| Formula | Symmetry | Theory | Bulk elastic modulus [GPa] |
|---|---|---|---|
| tetragonal LaCu2Sb2O4S2 | No. 139 | r²SCAN+rVV10 | 75 |
| tetragonal NbRhIrZn | No. 119 | r²SCAN | 244 |